compound, space group, system, functional, remark, result
amorphous In-Ga-Zn oxide (In:Ga:Zn = 1:1:2), -, "In atom (with a share of the trapped electrons; neighbours O at 2.16, 2.18, 2.19 and 2.38 Å; nearest metal In at 2.86 Å; 2.07 Å from the defect) at an O vacancy with one H 3.1 Å away (charge -1; as H on metal; the missing O was bonded to 1 In, 1 Ga and 2 Zn; the metals nearest to the vacant site are In at 1.7 Å, In at 2.1 Å, Zn at 2.2 Å, Ga at 2.7 Å and Zn at 3.2 Å)", r2SCAN, "not checked against measurements; a learned potential made the glass; metals trap two of the electrons, and in HSE06 such forms are almost never as stable as charge +1; includes a lasting rearrangement of the glass; without the cell's charged background, about 0.2 eV higher per unit of positive charge; with the core hole its sign may differ", "initial-state In 1s core-level binding energy shift relative to the In average in the defect-free film 0.17 eV; ΔE_B(In 1s, initial state) with respect to the same site in the defect-free cell 0.25 eV"
wurtzite GaN, P63mc, "Ir on Ga's site, charge -1, spin 3/2, about C3v symmetry, nucleus: N with 3 Ga at 1.90 Å and 1 Ir at 2.11 Å, 2.11 Å from the atom with the most spin", PBEsol on HSE06 geometries, -, isotropic ¹⁴N hfcc 3.96 MHz; dipolar hyperfine coupling T of ¹⁴N (A∥ = A_iso + 2T) 1.27 MHz; quadrupolar coupling constant C_Q for nitrogen-14 0.16 MHz; atomic spin population (Voronoi partitioning) 0.174 electrons
the reaction AlCl3* → AlCl2* + Cl* on Al-terminated θ-CuAl2(001) precovered with 1.1 iPr-amd per nm², -, "1.83 nm² cell, iPr-amd: N,N'-diisopropylacetamidinate", optB88-vdW//rev-vdW-DF2, the same calculation in rev-vdW-DF2 missed its lab check on clean surfaces' barriers, reaction barrier measured from the adsorbed reactant 0.26 eV; TS energy vs. gas-phase reactant -1.90 eV
anatase TiO2, I41/amd, "Al on Ti's site next to Y on Ti's site, charge -1, spin 1/2, about Cs symmetry, nucleus: O with 1 Al at 1.89 Å and 2 Ti at 1.89 to 1.99 Å, 2.64 Å from the atom with the most spin, mean of 2 alike", PBEsol on HSE06 geometries, this charge is never the stable one, Fermi contact hyperfine coupling a_iso of ¹⁷O -7.50 MHz; anisotropic part b of the ¹⁷O hyperfine interaction (A∥ = a_iso + 2b) -10.2 MHz; eQV_zz/h at the ¹⁷O nucleus -1.00 MHz; atomic spin population (Voronoi partitioning) 0.064 electrons
free-standing 1T-ZrS2 monolayer with Sb at the S site, -, -, r²SCAN+rVV10, a further charge may be stable, thermodynamically stable charge state with the Fermi level at mid-gap 1 e
Pd_Si defect 0.5 Å beneath the Si/Ti-terminated (131) surface of C54 TiSi2, -, "shortest axis a, longest axis c", r²SCAN+rVV10 on rescaled rev-vdW-DF2 geometries, the same calculation in rev-vdW-DF2 missed its lab check on pure metals, "E_sub (Pd replacing Si, solid Pd and Si as references) -0.08 eV; segregation energy E_seg with respect to the same type of site at a depth of 4.6 Å (negative if this site is favoured) -1.34 eV"
adsorbate-free Pd(111), -, "surface Pd atom (bonded to 9 Pd, and to C of the adsorbate; 0.2 Å above the adsorbate-free surface's top heavy atom; one of 5 alike) beside reacted Mo(CO)6 (split into C5MoO5 (on Pd) and CO (on Pd)), adsorbate coverage of 0.95 per nm²", r²SCAN on r²SCAN+rVV10 geometries, other products may be lower, Q_Bader of Pd (ground state) -0.01 e; Bader charge of Pd with the core hole (hole charge included) 0.19 e; spread of the Pd 3d5/2 initial-state shifts across like atoms (highest minus lowest) 0.18 eV
amorphous In-Ga-Zn-O (In:Ga:Zn = 4:2:3), -, "O atom (neighbours Ga at 1.81 Å (which has 3 O), Ga at 1.84 Å (4 O), Zn at 1.98 Å (4 O); 2.88 Å from the defect) at an O vacancy holding one H (charge -1; as H on metal; the missing O was bonded to 2 In and 1 Ga; nearest metals In at 1.8 Å, In at 1.8 Å, Ga at 2.1 Å, In at 3.1 Å and Ga at 3.2 Å)", HSE06 on r²SCAN geometries, "such values missed their lab check; a learned potential made the glass; it may ionize in a larger cell; metals trap two of the electrons, and in HSE06 such forms are almost never as stable as charge +1", C_Q (e²qQ/h) of ¹⁷O 5.05 MHz; asymmetry parameter η of the electric field gradient tensor 0.73